Crystal & Space group & Method & Volume [Å³/atom] \\
\hline
Li3Fe2P3O8 & Pm & r²SCAN+U & 12.3 \\
CrMnGaC & R3m, no. 160 & GGA-PBE & 11.2 \\